With r2SCAN+rVV10, we obtain for the K3Os(SO2)(CN)4·H2O(100) surface (space group P-1) (terminated by a half-occupied layer of K over H, from the bulk band edges) a conduction band minimum below the vacuum level of 1.96 eV.
With r2SCAN+rVV10, we obtain for the (110) surface of Ag2SnTe2S (space group Cmc21) (ending in SnTeS over Ag, from the bulk band edges) a conduction band minimum below the vacuum level of 5.05 eV.
Calculations on the TiCr2La2BaO9(110) surface (space group Cmmm) (terminated by CrO2 over La, from the bulk band edges) with HSE06 yield a conduction band minimum below the vacuum level of 2.30 eV.
Calculations on the CuDyBaTe3(001) surface (space group Cmcm) (terminated by a half-occupied layer of BaCuTe over Te, from the bulk band edges) with r2SCAN+rVV10 (remark: 4f levels left out) yield a conduction band minimum below the vacuum level of 3.65 eV.
Calculations on the C3H5LiO4(010) surface (space group P21/c) (terminated by H over O, from the bulk band edges) with r2SCAN+rVV10 yield a conduction band minimum below the vacuum level of 1.10 eV.
Calculations on the RuNd3O7(100) surface (space group Amm2) (terminated by Nd2O3 over 2 O, from the bulk band edges) with r²SCAN (remark: 4f levels left out) yield a conduction band minimum below the vacuum level of 2.97 eV.
Calculations on the OsSr2H6(331) surface (space group Fm-3m) (terminated by 2 H over SrH, from the bulk band edges) with r²SCAN yield a conduction band minimum below the vacuum level of 1.30 eV.
Calculations on the NbNa3S4(010) surface (space group Fdd2) (terminated by S over S, S and Na, from the bulk band edges) with r²SCAN yield a conduction band minimum below the vacuum level of 3.80 eV.
With r2SCAN+rVV10, we obtain for the LaAsTe(001) surface (space group Pnma) (terminated by LaTe over As, from the bulk band edges) a conduction band minimum below the vacuum level of 3.86 eV.
With HSE06, we obtain for the Cd7HgTe8(110) surface (space group F-43m) (terminated by Cd4Te4 over HgCd3Te4, from the bulk band edges) a conduction band minimum below the vacuum level of 4.39 eV.
With HSE06, we obtain for the ZnCdTe2(110) surface (space group I-42d) (terminated by Te over CdZn, from the bulk band edges) a conduction band minimum below the vacuum level of 3.80 eV.
Calculations on the (110) surface of LaAuO3 (space group Pbcm) (ending in 2 O over La, from the bulk band edges) with HSE06 yield a conduction band minimum below the vacuum level of 2.12 eV.
With HSE06, we obtain for the ScZnAgF6(10-12) surface (space group P-31c) (terminated by 2 F over 2 F and ZnSc, from the bulk band edges) a conduction band minimum below the vacuum level of 3.30 eV.
Calculations on the chalcopyrite-type ZGP(001) surface (terminated by a half-occupied layer of P over ZnGe, from the bulk band edges) with HSE06 yield a conduction band minimum below the vacuum level of 3.93 eV. Measurements on ZnGeP2 (I-42d) find an electron affinity of 3.58 eV.
With r²SCAN, we obtain for the (001) surface of Sr2RhO3 (space group Immm) (ending in O over Sr, from the bulk band edges) a conduction band minimum below the vacuum level of 2.18 eV.
Calculations on the (001) surface of HfTiO4 (space group P-1) (ending in O over O and Hf, from the bulk band edges) with HSE06 yield a conduction band minimum below the vacuum level of 3.86 eV.
With HSE06, we obtain for the (10-14) surface of TlSmSe2 (space group R-3m) (ending in Se over TlSm, from the bulk band edges) (remark: 4f levels left out) a conduction band minimum below the vacuum level of 2.63 eV.
With HSE06, we obtain for the (010) surface plane of HgCN2 (mercuric cyanamide) (space group P21/c) (terminated by CN2 over Hg, from the bulk band edges) a conduction band minimum below the vacuum level of 4.06 eV.
Calculations on the Ga4Sb3As(210) surface (space group P-43m) (terminated by Ga over 2 Sb, from the bulk band edges) with HSE06 yield a conduction band minimum below the vacuum level of 4.19 eV.
With r2SCAN+rVV10, we obtain for the NaH4PO8S(101) surface (space group P21) (terminated by Na over H, from the bulk band edges) a conduction band minimum below the vacuum level of 1.46 eV.
Calculations on the Be2ZnTe3(33-1) surface (space group Cc) (terminated by Be2ZnTe3 over Be2ZnTe3, from the bulk band edges) with HSE06 yield a conduction band minimum below the vacuum level of 2.87 eV.
With r²SCAN, we obtain for the (111) surface of SrZrF6 (space group Cmme) (ending in F (out of SrF) over F, F, Sr (out of SrF) and ZrF, from the bulk band edges) a conduction band minimum below the vacuum level of 2.39 eV.
With HSE06, we obtain for the (101) surface plane of SrZrSe3 (strontium zirconium selenide) (space group Pnma) (terminated by Se over Sr, from the bulk band edges) a conduction band minimum below the vacuum level of 4.76 eV.
Calculations on the CuBSeS(110) surface (space group I212121) (terminated by Se over CuB, from the bulk band edges) with r²SCAN yield a conduction band minimum below the vacuum level of 3.29 eV.